Calculated properties

Formula & Symmetry & Functional & Remark & Result \\
\hline
Mg$_{3}$Mn$_{3}$Se$_{4}$Te$_{2}$ & P3m1 & AM05 & not the ground state; doubtful: the gap is so narrow that the bands may be crossed or inverted & theoretical band gap 0.09 eV \\
AgBSiO$_{4}$ & I$\bar{4}$ & AFQMC & - & cohesive energy per atom 5.787 eV atom⁻¹ \\